Within Boltzmann equation in the hybrid HSE06, with Ge's mass set to 118.7, GeW2O8 (P2/c) (temperature: 300, mass of: Ge, mass: 118.7) is found to have a proportion of lattice thermal conductivity due to interband phonon tunnelling at 300 K (Boltzmann transport, HSE06, modified mass for one element) of 5.15 %, a four-phonon scattering fraction for heat-carrying phonons at 300 K (BTE, HSE06, one element's mass changed) of 3.2 %, a median mean free path for heat conduction at 300 K from the phonon Boltzmann equation with HSE06 and a modified mass for one element of 66.9 nm, a HSE06 phonon BTE thermal conductivity in the a direction at 300 K with a modified mass for one atomic species of 8.46 W m-1 K-1, a κph,b (300 K, HSE06 BTE, modified mass for one atomic species) of 6.97 W m-1 K-1 and a lattice thermal conductivity along the c axis at 300 K (BTE, HSE06) with the atomic mass of one element altered of 9.32 W m-1 K-1.
MgHg4Te5 (I-4) (temperature: 300, grain: 20, mass of: Mg, mass: 200.6) was studied in Boltzmann equation in the hybrid HSE06, with Mg's mass set to 200.6, where its proportion of lattice thermal conductivity due to interband phonon tunnelling at 300 K (Boltzmann transport, HSE06, modified mass for one element) equals 7.17 %, its four-phonon scattering fraction for heat-carrying phonons at 300 K (BTE, HSE06, one element's mass changed) equals 39.1 %, its median mean free path for heat conduction at 300 K from the phonon Boltzmann equation with HSE06 and a modified mass for one element equals 84.1 nm, its HSE06 phonon BTE thermal conductivity in the a direction at 300 K with a modified mass for one atomic species equals 1.33 W m-1 K-1, its κph,b (300 K, HSE06 BTE, modified mass for one atomic species) equals 1.33 W m-1 K-1 and its lattice thermal conductivity along the c axis at 300 K (BTE, HSE06) with the atomic mass of one element altered equals 1.25 W m-1 K-1.
rosiaite-type CaSb2O6 (temperature: 300, mass of: Ca, mass: 137.0) was studied in Boltzmann equation in the hybrid HSE06, with Ca's mass set to 137, where its proportion of lattice thermal conductivity due to interband phonon tunnelling at 300 K (Boltzmann transport, HSE06, modified mass for one element) equals 1.86 %, its four-phonon scattering fraction for heat-carrying phonons at 300 K (BTE, HSE06, one element's mass changed) equals 8.0 %, its median mean free path for heat conduction at 300 K from the phonon Boltzmann equation with HSE06 and a modified mass for one element equals 36.0 nm, its HSE06 phonon BTE thermal conductivity in the a direction at 300 K with a modified mass for one atomic species equals 12.47 W m-1 K-1, its κph,b (300 K, HSE06 BTE, modified mass for one atomic species) equals 12.47 W m-1 K-1 and its lattice thermal conductivity along the c axis at 300 K (BTE, HSE06) with the atomic mass of one element altered equals 5.48 W m-1 K-1.
BiMg2InN4 (Pmn21) (temperature: 300, grain: 20, mass of: Bi, mass: 121.8) was studied in Boltzmann equation in the hybrid HSE06, with Bi's mass set to 121.8, where its proportion of lattice thermal conductivity due to interband phonon tunnelling at 300 K (Boltzmann transport, HSE06, modified mass for one element) equals 0.28 %, its four-phonon scattering fraction for heat-carrying phonons at 300 K (BTE, HSE06, one element's mass changed) equals 4.2 %, its median mean free path for heat conduction at 300 K from the phonon Boltzmann equation with HSE06 and a modified mass for one element equals 271.9 nm, its HSE06 phonon BTE thermal conductivity in the a direction at 300 K with a modified mass for one atomic species equals 68.04 W m-1 K-1, its κph,b (300 K, HSE06 BTE, modified mass for one atomic species) equals 37.73 W m-1 K-1 and its lattice thermal conductivity along the c axis at 300 K (BTE, HSE06) with the atomic mass of one element altered equals 45.70 W m-1 K-1.
Within Boltzmann equation in the hybrid HSE06, with La's mass set to 45, La2Sn2O7 (Fd-3m) (temperature: 300, grain: 20, mass of: La, mass: 45.0) is found to have a proportion of lattice thermal conductivity due to interband phonon tunnelling at 300 K (Boltzmann transport, HSE06, modified mass for one element) of 7.37 %, a four-phonon scattering fraction for heat-carrying phonons at 300 K (BTE, HSE06, one element's mass changed) of 4.3 %, a median mean free path for heat conduction at 300 K from the phonon Boltzmann equation with HSE06 and a modified mass for one element of 54.7 nm, a HSE06 phonon BTE thermal conductivity in the a direction at 300 K with a modified mass for one atomic species of 7.26 W m-1 K-1, a κph,b (300 K, HSE06 BTE, modified mass for one atomic species) of 7.26 W m-1 K-1 and a lattice thermal conductivity along the c axis at 300 K (BTE, HSE06) with the atomic mass of one element altered of 7.26 W m-1 K-1.
Within Boltzmann equation in the hybrid HSE06, with Cd's mass set to 65, Cu2CdSiTe2S2 (C2) (temperature: 300, mass of: Cd, mass: 65.0) is found to have a proportion of lattice thermal conductivity due to interband phonon tunnelling at 300 K (Boltzmann transport, HSE06, modified mass for one element) of 2.36 %, a four-phonon scattering fraction for heat-carrying phonons at 300 K (BTE, HSE06, one element's mass changed) of 13.5 %, a median mean free path for heat conduction at 300 K from the phonon Boltzmann equation with HSE06 and a modified mass for one element of 112.5 nm, a HSE06 phonon BTE thermal conductivity in the a direction at 300 K with a modified mass for one atomic species of 3.52 W m-1 K-1, a κph,b (300 K, HSE06 BTE, modified mass for one atomic species) of 3.76 W m-1 K-1 and a lattice thermal conductivity along the c axis at 300 K (BTE, HSE06) with the atomic mass of one element altered of 3.78 W m-1 K-1.
Within Boltzmann equation in the hybrid HSE06, with Cd's mass set to 65.4, Cd4OS3 (P-43m) (temperature: 300, grain: 20, mass of: Cd, mass: 65.4) is found to have a proportion of lattice thermal conductivity due to interband phonon tunnelling at 300 K (Boltzmann transport, HSE06, modified mass for one element) of 1.75 %, a four-phonon scattering fraction for heat-carrying phonons at 300 K (BTE, HSE06, one element's mass changed) of 25.0 %, a median mean free path for heat conduction at 300 K from the phonon Boltzmann equation with HSE06 and a modified mass for one element of 108.6 nm, a HSE06 phonon BTE thermal conductivity in the a direction at 300 K with a modified mass for one atomic species of 9.49 W m-1 K-1, a κph,b (300 K, HSE06 BTE, modified mass for one atomic species) of 9.49 W m-1 K-1 and a lattice thermal conductivity along the c axis at 300 K (BTE, HSE06) with the atomic mass of one element altered of 9.49 W m-1 K-1.
Within Boltzmann equation in the hybrid HSE06, with Cd's mass set to 24.3, BeCdGe2As4 (I-42m) (temperature: 300, mass of: Cd, mass: 24.3) is found to have a proportion of lattice thermal conductivity due to interband phonon tunnelling at 300 K (Boltzmann transport, HSE06, modified mass for one element) of 0.00 %, a four-phonon scattering fraction for heat-carrying phonons at 300 K (BTE, HSE06, one element's mass changed) of 9.0 %, a median mean free path for heat conduction at 300 K from the phonon Boltzmann equation with HSE06 and a modified mass for one element of 283.2 nm, a HSE06 phonon BTE thermal conductivity in the a direction at 300 K with a modified mass for one atomic species of 29.18 W m-1 K-1, a κph,b (300 K, HSE06 BTE, modified mass for one atomic species) of 29.18 W m-1 K-1 and a lattice thermal conductivity along the c axis at 300 K (BTE, HSE06) with the atomic mass of one element altered of 22.66 W m-1 K-1.